DFT results

The (310) surface of YZr4N4 (I4/m) was studied in the study of adsorption in BEEF-vdW (on RPBE's structures), where its σ_BEEF-vdW(ΔE_ads(H)) equals 0.14 eV.